[ωB97M-V/SMD//B3LYP-D4] fourth intermediate in the aqueous cleavage of the Si-N bond of Si(OSiH3)(NH2)2-NHSiH3 (a cluster model of silicon oxynitride) by HF with H3O⁺, 3 further explicit waters, etchant at 1 mol/L, its parts already together, associative path; at this point: adduct: Si(central)–N(leaving) Wiberg index = 0.63, intrinsic atomic orbital (IAO) charge on the Si center = 1.80 e, IAO charge q(N) of the leaving atom = -1.15 e, new-bond Si–F Wiberg index = 0.50
[r2SCAN+rVV10 on rescaled rev-vdW-DF2 geometries] Al-terminated RuAl(100) with one Ru atom 1.3 Å below the surface replaced by P (remark: the same calculation in rev-vdW-DF2 missed its lab check on pure metals; run without spin, though it may be magnetic; metastable, as the impurity lies over 1 eV lower away from the site): energy change on replacing one ruthenium atom with phosphorus drawn from gaseous PH₃ less 3/2 H₂, the removed atom going to solid ruthenium = 1.63 eV, ΔE_seg (this site minus the equivalent site at 4.3 Å depth) = 0.76 eV
[r2SCAN+rVV10] rearranged bare (010) surface of β-Ga₂O₃ after fluorine replaces 7.3 oxygen atoms per square nanometer in a ratio of 2 F to one O, 1.37 nm² cell (remark: a rebuilt layer, which a real surface needn't reach): ΔE_vac vs. the unmodified surface (referenced to the potential deep in the slab) = 0.40 eV
[DFT-PBEsol] Co (Fm-3m), (100) surface, 15.6 Å slab, relaxed in the 1×1 cell, cut between atomic planes 1.73 Å apart, for the Co atom 1.67 Å below the outermost atom: vertical shift from the bulk lattice site (positive towards the vacuum) = 0.01 angstrom, displacement parallel to the surface from the ideal bulk site = 0.00 angstrom, net Bader charge = 0.00 e, minimum Co-Co distance = 2.405 angstrom, magnetic moment on the atom = 1.65 μB
[PBEsol ΔSCF on r2SCAN+rVV10 geometries] bare Mo(110), C atom (in C6H6N; bonded to H and 2 C, and to Mo of the surface; C-C 1.43 to 1.45 Å, C-surface Mo 2.39 Å) of the adsorbed product of the step aniline → NHPh* + H* (aniline dissociates at a bond to H), coverage 0.89 per nm² (remark: its lab check passed, but had no case like this; the product may have lower forms): C 1s core-level binding energy relative to EF (calibrated against one experimental peak) = 284.62 eV
[r2SCAN on r2SCAN+rVV10 geometries] bare amorphous InGaZnO4, intact adsorbed H2O, coverage 0.86 per nm² (remark: one small patch, and a learned potential made the glass; at best metastable, as a reacted form is lower): vacuum level with the adsorbate relative to that of the adsorbate-free surface = -0.62 eV
[r2SCAN with half a core hole] amorphous indium gallium zinc oxide with an atomic ratio of In:Ga:Zn = 1:3:6, O atom (neighbours Ga at 1.80 Å (which has 4 O), Zn at 1.96 Å (5 O), In at 2.14 Å (5 O)), defect-free, quenched sample 2, 1 eV broadening, energy scale calibrated to ZnO's measured peak (remark: such values missed their lab check; a learned potential made the glass): O K-edge absorption onset at a cross section of 0.25 Mb = 531.87 eV, O K-edge XAS centroid (528–548 eV) = 538.71 eV, O K-edge XANES peak energy (peak 1 of 2) = 535.3 eV, absorption peak position E_peak at the O K edge (peak 2 of 2) = 538.4 eV
[DFT (r2SCAN)] cubic Si (elemental silicon) (Fd3̄m), (111) cleavage with Sn replacing Si atoms at the fracture plane, 1.95 Sn per nm² or 1 per 4 primitive cells of the plane, neutral cell, cut between atomic planes 2.36 Å apart, with Sn on the relaxed surface after cleaving: partial charge on tin from Bader analysis = 0.27 e, closest Sn-Si contact = 2.579 angstrom, signed perpendicular distance Δz of Sn above the outermost atom of the host = 0.99 angstrom
[optB88-vdW] CO adsorbed on bare C54-TiSi2(001), coverage 0.64 per nm², intact (remark: not checked against measurements; the thin slab distorts; the surface is metastable, as it has a lower form): adsorbate binding energy Eb (more negative = stronger binding) = -1.89 eV
[HISS] H interstitial in amorphous Ga-Zn-O (Ga:Zn = 5:1), mean over samples (remark: a learned potential made the glass; not checked against measurements): conduction band minimum minus the (+1/-1) transition level from the lowest formation energy over sites in each charge state (only the hydride included for -1) = 0.06 eV, E_CBM − ε(+1/-1), each charge state in its own ground-state site = 0.15 eV
[r2SCAN on r2SCAN+rVV10 geometries] bare Rh(111), surface Rh atom (bonded to 9 Rh, and to Si of the adsorbate; 0.1 Å above the adsorbate-free surface's top heavy atom; one of 3 alike) beside reacted SiCl2 (split into ClSi (on Rh) and Cl (on Rh)), coverage 1.01 per nm² (remark: other products may be lower): ground-state QTAIM charge of Rh = -0.35 e, Bader atomic charge q(Rh) in the core-hole final state, hole charge counted = -0.40 e, max–min spread in initial-state Rh 3d5/2 chemical shifts among like atoms = 0.10 eV
[DFT-PBEsol] Cl substituting for Al at the coincidence interface of NiAl(110) with bcc Ta(110), one solute atom per 0.70 nm², matched at 2:3 surface cells, rotated by 0°, Ta strained by 0.1% and 0.1% (remark: not checked against measurements; an idealized interface, with no sites tried inside the Ta): E_seg,min (from a substitutional site in bulk NiAl, negative if bound) = -1.64 eV
[PBEsol at r2SCAN's lattice] MgO (magnesium monoxide), F-B pair (F_{O}–B_{Mg}), charge +1, Cs symmetry, local vibrational mode: the 2nd highest of 3 (remark: its lab check passed, but had no case like this): harmonic wavenumber ν̃ = 715 cm⁻¹
[ωB97M-V/SMD//B3LYP-D4] third intermediate in the aqueous cleavage of the Si-N bond of Si(NH2)2F-NHSiH3 (a cluster model of silicon nitride) by water (helped by NH4⁺), 3 further explicit waters, etchant at 1 mol/L, associative path; at this point: adduct: Si(central)–N(leaving) Wiberg index = 0.76, intrinsic atomic orbital (IAO) charge on the Si center = 1.81 e, IAO charge q(N) of the leaving atom = -1.19 e, new-bond Si–O Wiberg index = 0.67
[B2GP-PLYP-D3(BJ)//ωB97X-D3(BJ)] the gas-phase dissociative electron attachment e⁻ + HfCl(OH) → HfCl + OH⁻ (remark: not checked against measurements; the spin-orbit correction may lower a closed shell slightly too much; spin-contaminated): 0 K thermochemical threshold energy = 4.10 eV
[PW6B95-D3(BJ)//ωB97X-D3(BJ)] gas-phase reaction MoO2Br2 + cyclo[NHSiH2NHSiH2] → MoO2(NHSiH2NHSiH2Br)Br, second reactant: a molecular model of a silazane ring of two Si; surface modeled: silicon nitride (remark: not checked against measurements; the new group bends back onto the metal, which a surface may not allow; a structure keeps a stray imaginary mode): 298 K reaction enthalpy = -95.2 kJ mol⁻¹
[DFT (r2SCAN)] the Si-terminated fluorite CoSi2(111) / 8.2 O atoms per nm² / Si-terminated fluorite CoSi2(111) junction, listed from the bottom up, close-packed rows parallel, the two leads aligned (remark: an idealized interface; a lower structure may exist): average Bader charge of O atoms in the interlayer = -1.69 e, smallest distance between an oxygen atom and any silicon atom = 1.64 angstrom, smallest distance between an oxygen atom and any cobalt atom = 2.08 angstrom
[ωB97M-V//r2SCAN+rVV10] glassy AlF₃, reaction Al* + F* + Ga(NMe2)3(g) → Al(NMe2)* + GaF(NMe2)2(g) at a top Al atom (originally bonded to 5 F), 1.39 nm² cell (remark: not checked against measurements; one site of one small amorphous model): ΔE_uptake of the ligand = 0.17 eV
[r2SCAN+rVV10] vacuum-separated HfO₂ (111) slab containing 8 cation planes and constructed from the non-centrosymmetric orthorhombic structure (space group Pca2_1), polar axis c, with 1 × (F⁻ added on the positive face and O replaced by F on the negative face) per 45 Å² cell (remark: not checked against measurements): interplanar spacing of cation planes 1 and 2, indexed from the surface the polarization points toward = 2.942 angstrom, interplanar spacing of cation planes 2 and 3, indexed from the surface the polarization points toward = 2.937 angstrom, interplanar spacing of cation planes 3 and 4, indexed from the surface the polarization points toward = 2.939 angstrom, interplanar spacing of cation planes 4 and 5, indexed from the surface the polarization points toward = 2.939 angstrom, interplanar spacing of cation planes 5 and 6, indexed from the surface the polarization points toward = 2.939 angstrom, interplanar spacing of cation planes 6 and 7, indexed from the surface the polarization points toward = 2.944 angstrom
[r2SCAN+rVV10] hydrogenated amorphous silicon carbonitride (SiCN:H) with 39% H (modelled as Si36N22C28H54), reaction Si-CH3 + NH3 → Si-NH2 + CH4 of one molecule with one Si-CH3 bond, at one 1.87 Å bond picked for a low transition state, with the attacked Si bonded to 2 N and 2 C, and the leaving C to 3 H and 1 Si at angles of 109°, 110° and 114° to the bond, at the transition state (remark: the glass is a bond-switching model): magnitude of the imaginary frequency with all other glass atoms fixed = 737 cm⁻¹, Si···C separation of the attacked centre and the leaving atom = 2.54 angstrom, internuclear distance r between the attacked silicon and the nitrogen of the attacking molecule = 1.88 angstrom, interatomic distance between the reacting molecule's N and the migrating H = 1.12 angstrom, distance between the leaving-group carbon and the transferring hydrogen = 1.66 angstrom
[HSE06 on r2SCAN geometries] amorphous indium gallium zinc oxide with an atomic ratio of In:Ga:Zn = 1:4:1, O atom (bonded to 1 In and 2 Ga; 3.21 Å from the defect) at an O vacancy (charge 0; the missing O was bonded to 1 In and 2 Ga; nearest metals Ga at 1.3 Å, Ga at 1.7 Å, In at 2.5 Å, Ga at 3.1 Å and Ga at 3.4 Å) (remark: such values missed their lab check; a learned potential made the glass): ¹⁷O C_Q = 5.65 MHz
[HSE06 + Boltzmann transport with a constant mean free path] L21 MgNi₂Sn, r2SCAN structure (remark: the same calculation in r2SCAN missed its lab check): ordinary RH (295 K, B → 0) = 0.632 ×10⁻¹⁰ m³/C
[transition-state theory on r2SCAN+rVV10] bare bixbyite-type Y₂O₃(111), ligand transfer O* + Hacac → O-H* + acac*, which hands acac to a top Y atom (originally bonded to 5 O), 1.94 nm² cell (remark: not checked against measurements; a lower path may exist): log10 k_ads→TS (s⁻¹) at 150 °C, adsorbed state as reactant = 11.5, log10 k_ads→TS (s⁻¹) at 250 °C, adsorbed state as reactant = 11.8, log10 k_ads→TS (s⁻¹) at 350 °C, adsorbed state as reactant = 11.9
[RPA@PBEsol//r2SCAN+rVV10] EtSH adsorbed on Si0.5Ge0.5(100)-(2×1), with one H on each dimer atom, coverage 0.82 per nm², intact (remark: not checked against measurements; one random arrangement of the alloy): adsorbate binding energy Eb (more negative = stronger binding) = -0.23 eV